Computed values

Within LC-ωPBE-D3(BJ)/SMD//B3LYP-D4, water attack on cluster-modeled AlN (Al(OH)$_2$(H$_2$O)-NHAl(OH)$_2$(H$_2$O)) with Al-N bond rupture in aqueous solution (3 further explicit waters, in pure water, hydrolysis) (remark: this method missed its lab check; the metal has fewer neighbors than in many solids, so may react far more easily than its film; the metal may hold too few waters; ωB97M-V's barriers on metals are below measured ones; forms with a further bridge, which can be much lower, were left out) is found to have a free energy of activation ΔG$_{act}$ (25 °C, max. rise from reactants or any prior minimum) of 65.4 kJ/mol and a lg(k/s⁻¹) per bond from Eyring theory in pure H2O at 25 °C of 1.3.
Within ωB97M-V/SMD//B3LYP-D4, the aqueous Si(OH)$_2$F-OSi(OH)$_3$ + H$_3$PO$_4$ + H$_3$O⁺ reaction (Si–O cleavage, SiO$_2$ cluster model) (3 further explicit waters, etchant at 1 mol/L, its parts already together, an alternative to the lowest path found, associative path) (remark: this method missed its lab check) is found to have a free energy of activation ΔG$_{act}$ (25 °C, max. rise from reactants or any prior minimum) of 55.7 kJ/mol.
the aqueous cleavage of the Ge-Si bond of Ge(OH)3-SiH3 (a cluster model of SiGe) by HF (3 further explicit waters, etchant at 1 mol/L, an alternative to the lowest path found, associative path) was studied in r²SCAN-D4/SMD//B3LYP-D4 (remark: this method missed its lab check; ωB97M-V's barriers for Ge and SiGe are far above those from measured etch rates), where its free energy of activation ΔG$_{act}$ (25 °C, max. rise from reactants or any prior minimum) equals 161.4 kJ/mol.
the wet-etch step in which H$_2$SO$_4$ in water breaks the Si-O bond of the SiO$_2$ cluster model Si(OH)$_3$-OSi(OH)$_3$ (3 further explicit waters, etchant at 1 mol/L, its parts already together, an alternative to the lowest path found, associative path) was studied in PBE0-D3(BJ)/SMD//B3LYP-D4 (remark: this method missed its lab check), where its free energy of activation ΔG$_{act}$ (25 °C, max. rise from reactants or any prior minimum) equals 75.8 kJ/mol.
Within r²SCAN-D4/SMD//B3LYP-D4, the splitting of the silicon model compound Si(OH)$_2$F-SiH$_3$ at the Si-Si bond by the F⁻ anion in water (3 further explicit waters, etchant at 1 mol/L, an alternative to the lowest path found, associative path) (remark: this method missed its lab check) is found to have a free energy of activation ΔG$_{act}$ (25 °C, max. rise from reactants or any prior minimum) of 52.2 kJ/mol.
Within ωB97M-V/SMD//B3LYP-D4, the aqueous-phase reaction of H2O with Ge(GeH$_3$)$_2$F-GeH$_3$ (Ge cluster model) that breaks the Ge-Ge bond (3 further explicit waters, in pure water, direct path with no adduct) (remark: this method missed its lab check; a lower path may exist; ωB97M-V's barriers for Ge and SiGe are far above those from measured etch rates) is found to have a free energy of activation ΔG$_{act}$ (25 °C, max. rise from reactants or any prior minimum) of 151.5 kJ/mol and a lg(k/s⁻¹) per bond from Eyring theory in pure H2O at 25 °C of -13.7.
Within r²SCAN-D4/SMD//B3LYP-D4, the aqueous cleavage of the Si-O bond of Si(OH)3-OB(OH)3⁻ (a cluster model of borosilicate glass) by HF with H3O⁺ (3 further explicit waters, etchant at 1 mol/L, its parts already together, associative path) (remark: this method missed its lab check) is found to have a free energy of activation ΔG$_{act}$ (25 °C, max. rise from reactants or any prior minimum) of 48.4 kJ/mol and a decadic logarithm of the Eyring–Polanyi rate per bond in s⁻¹ at 25 °C with the pre-formed etchant complex at 1 mol dm⁻³ of 4.3.
Within PBE0-D3(BJ)/SMD//B3LYP-D4, Si-O cleavage by aqueous HF/HCl in a Si(OSiH$_3$)$_3$-OH cluster representing SiO$_2$ (3 further explicit waters, etchant at 1 mol/L, its parts already together, an alternative to the lowest path found, associative path) (remark: this method missed its lab check) is found to have a free energy of activation ΔG$_{act}$ (25 °C, max. rise from reactants or any prior minimum) of 74.8 kJ/mol.
Within ωB97M-V/C-PCM//B3LYP-D4, the Si-H cleavage reaction between the OH⁻ anion and SiGeSn in aqueous media (cluster model: Si(SiH$_3$)(SnH$_3$)(OH)-H) (3 further explicit waters, etchant at 1 mol/L, an alternative to the lowest path found, associative path) (remark: this method missed its lab check) is found to have a free energy of activation ΔG$_{act}$ (25 °C, max. rise from reactants or any prior minimum) of 49.7 kJ/mol.
Within PBE0-D3(BJ)/SMD//B3LYP-D4, the splitting of the silicon model compound Si(OH)$_3$-SiH$_2$OH at the Si-Si bond by the F⁻ anion in water (3 further explicit waters, etchant at 1 mol/L, associative path) (remark: this method missed its lab check; a lower path may exist) is found to have a free energy of activation ΔG$_{act}$ (25 °C, max. rise from reactants or any prior minimum) of 61.7 kJ/mol and a per-bond log10 TST rate (rate in s⁻¹) for 1 M etchant at T = 25 °C of 2.0.
the aqueous cleavage of the Si-H bond of Si(SiH3)3-H (a cluster model of silicon) by two HF (3 further explicit waters, etchant at 1 mol/L, its parts already together, direct path with no adduct) was studied in ωB97M-V/C-PCM//B3LYP-D4 (remark: this method missed its lab check), where its free energy of activation ΔG$_{act}$ (25 °C, max. rise from reactants or any prior minimum) equals 114.1 kJ/mol and its decadic logarithm of the Eyring–Polanyi rate per bond in s⁻¹ at 25 °C with the pre-formed etchant complex at 1 mol dm⁻³ equals -7.2.
Within DLPNO-CCSD(T)/CBS//B3LYP-D4 plus ωB97M-V/SMD solvation, the aqueous oxidation of the Si-Ge bond of SiH3-GeH3 (a cluster model of SiGe) by H2O2 (3 further explicit waters, etchant at 1 mol/L, multistep oxidation) (remark: this method missed its lab check; ωB97M-V's barriers for Ge and SiGe are far above those from measured etch rates) is found to have a free energy of activation ΔG$_{act}$ (25 °C, max. rise from reactants or any prior minimum) of 140.9 kJ/mol and a per-bond log10 TST rate (rate in s⁻¹) for 1 M etchant at T = 25 °C of -11.9.
breaking of the Si–O bond in the SiO$_2$ model compound Si(OH)F$_2$-OSiH$_3$ by the HO$_2$⁻ ion (its O–O bond remaining unbroken) under aqueous conditions (3 further explicit waters, etchant at 1 mol/L, associative path) was studied in ωB97M-V/SMD//B3LYP-D4 (remark: this method missed its lab check), where its ΔG‡(25 °C, largest rise from reactants or any earlier minimum, incl. off-path) equals 84.8 kJ/mol, its per-bond log10 TST rate (rate in s⁻¹) for 1 M etchant at T = 25 °C equals -2.1 and its log_10 of the second-order transition-state theory rate constant per bond in M⁻¹ s⁻¹ (25 °C, dilute limit) equals 7.2.
the aqueous cleavage of the Si-O bond of Si(OH)2F-OSi(OH)3 (a cluster model of SiO2) by OH⁻ (2 further explicit waters, etchant at 1 mol/L, associative path) was studied in ωB97M-V/SMD//B3LYP-D4 (remark: this method missed its lab check), where its free energy of activation ΔG$_{act}$ (25 °C, max. rise from reactants or any prior minimum) equals 42.1 kJ/mol and its per-bond log10 TST rate (rate in s⁻¹) for 1 M etchant at T = 25 °C equals 5.4.
Within ωB97M-V/C-PCM//B3LYP-D4, H$_3$O⁺-mediated Si–O bond hydrolysis in Si(OH)$_3$–OSi(OH)$_3$ (SiO$_2$ cluster model) in aqueous solution (3 further explicit waters, etchant at 1 mol/L, associative path) (remark: this method missed its lab check; probably too high, as the hydronium must stay beside the bond) is found to have a free energy of activation ΔG$_{act}$ (25 °C, max. rise from reactants or any prior minimum) of 87.2 kJ/mol and a per-bond log10 TST rate (rate in s⁻¹) for 1 M etchant at T = 25 °C of -2.5.
the aqueous cleavage of the B-N bond of B(OH)2-NHB(NH2)2 (a cluster model of boron nitride) by HF (3 further explicit waters, etchant at 1 mol/L, associative path) was studied in r²SCAN-D4/SMD//B3LYP-D4 (remark: this method missed its lab check), where its free energy of activation ΔG$_{act}$ (25 °C, max. rise from reactants or any prior minimum) equals 54.6 kJ/mol and its per-bond log10 TST rate (rate in s⁻¹) for 1 M etchant at T = 25 °C equals 3.2.
Within LC-ωPBE-D3(BJ)/SMD//B3LYP-D4, the aqueous cleavage of the Sn-O bond of Sn(OH)3-OSn(OH)2CH3 (a cluster model of a tin-oxo resist) by HF2⁻ (3 further explicit waters, etchant at 1 mol/L, an alternative to the lowest path found, a path on which the metal first binds the new group) (remark: this method missed its lab check; the metal has fewer neighbors than in many solids, so may react far more easily than its film; the metal may hold too few waters; ωB97M-V's barriers on metals are below measured ones; forms with a further bridge, which can be much lower, were left out) is found to have a free energy of activation ΔG$_{act}$ (25 °C, max. rise from reactants or any prior minimum) of 53.2 kJ/mol.
the F⁻-assisted reaction SiF$_3$-OSiH$_3$ + H2O (aq, Si-O cleavage, SiO$_2$ cluster model) (3 further explicit waters, etchant at 1 mol/L, associative path) was studied in LC-ωPBE-D3(BJ)/SMD//B3LYP-D4 (remark: this method missed its lab check), where its free energy of activation ΔG$_{act}$ (25 °C, max. rise from reactants or any prior minimum) equals 57.6 kJ/mol and its per-bond log10 TST rate (rate in s⁻¹) for 1 M etchant at T = 25 °C equals 2.7.
the aqueous YCl$_2$(H$_2$O)-OY(OH)$_2$(H$_2$O) + H$_2$O$_2$ reaction (Y–O cleaved, etchant O–O bond preserved, Y$_2$O$_3$ cluster model) (3 further explicit waters, etchant at 1 mol/L, an alternative to the lowest path found, a path on which the metal first binds the new group) was studied in LC-ωPBE-D3(BJ)/SMD//B3LYP-D4 (remark: this method missed its lab check; rough, as a constrained structure stands in for a saddle; the metal has fewer neighbors than in many solids, so may react far more easily than its film; the metal may hold too few waters; ωB97M-V's barriers on metals are below measured ones; forms with a further bridge, which can be much lower, were left out), where its free energy of activation ΔG$_{act}$ (25 °C, max. rise from reactants or any prior minimum) equals 47.6 kJ/mol.
the aqueous cleavage of the Sn-O bond of Sn(OH)3-OSn(OH)2CH3 (a cluster model of a tin-oxo resist) by HF with H3O⁺ (3 further explicit waters, etchant at 1 mol/L, its parts already together, a path on which the metal first binds the new group) was studied in r²SCAN-D4/SMD//B3LYP-D4 (remark: this method missed its lab check; the metal has fewer neighbors than in many solids, so may react far more easily than its film; the metal may hold too few waters; ωB97M-V's barriers on metals are below measured ones; forms with a further bridge, which can be much lower, were left out), where its free energy of activation ΔG$_{act}$ (25 °C, max. rise from reactants or any prior minimum) equals 46.5 kJ/mol and its decadic logarithm of the Eyring–Polanyi rate per bond in s⁻¹ at 25 °C with the pre-formed etchant complex at 1 mol dm⁻³ equals 4.6.
the aqueous oxidation of the Si-Si bond of SiH2-Si on an edge of a ten-atom cage cut from silicon and capped with H, as on a (100) face (a cluster model of silicon) by peracetic acid (3 further explicit waters, etchant at 1 mol/L, one-step oxidation) was studied in ωB97M-V/SMD//B3LYP-D4 (remark: this method missed its lab check), where its free energy of activation ΔG$_{act}$ (25 °C, max. rise from reactants or any prior minimum) equals 120.6 kJ/mol, its per-bond log10 TST rate (rate in s⁻¹) for 1 M etchant at T = 25 °C equals -8.3 and its log_10 of the second-order transition-state theory rate constant per bond in M⁻¹ s⁻¹ (25 °C, dilute limit) equals -8.3.
Within LC-ωPBE-D3(BJ)/SMD//B3LYP-D4, the aqueous cleavage of the Si-C bond of Si(OH)3-C(SiH3)3 (a cluster model of SiC or SiCO) by HF2⁻ (3 further explicit waters, etchant at 1 mol/L, an alternative to the lowest path found, associative path) (remark: this method missed its lab check) is found to have a free energy of activation ΔG$_{act}$ (25 °C, max. rise from reactants or any prior minimum) of 103.0 kJ/mol.
the aqueous cleavage of the Si-O bond of Si(OH)3-OHf(OH)3 (a cluster model of a silicate of Hf) by HF with H3O⁺ (3 further explicit waters, etchant at 1 mol/L, its parts already together, associative path) was studied in LC-ωPBE-D3(BJ)/SMD//B3LYP-D4 (remark: this method missed its lab check; the metal has fewer neighbors than in many solids, so may react far more easily than its film; the metal may hold too few waters; forms with a further bridge, which can be much lower, were left out), where its free energy of activation ΔG$_{act}$ (25 °C, max. rise from reactants or any prior minimum) equals 61.0 kJ/mol and its decadic logarithm of the Eyring–Polanyi rate per bond in s⁻¹ at 25 °C with the pre-formed etchant complex at 1 mol dm⁻³ equals 2.1.
Within ωB97M-V/SMD//B3LYP-D4, aqueous-phase silicon–oxygen bond cleavage by HF with participation of H$_3$O⁺ in hydrogen silsesquioxane modeled as the SiH$_2$(OH)–OSiH$_3$ cluster (3 further explicit waters, etchant at 1 mol/L, its parts already together, associative path) (remark: this method missed its lab check) is found to have a free energy of activation ΔG$_{act}$ (25 °C, max. rise from reactants or any prior minimum) of 58.4 kJ/mol and a decadic logarithm of the Eyring–Polanyi rate per bond in s⁻¹ at 25 °C with the pre-formed etchant complex at 1 mol dm⁻³ of 2.6.